At the DFT-r2SCAN level, the (111) facet of MgOsB2 (space group Pnma) shows a surface energy σ of 2.0 J m-2.
According to DFT-r2SCAN, the (0001) facet of KSrCaNF2 (space group R3m) (remark: may be polar) has a surface energy σ of 0.6 J m-2.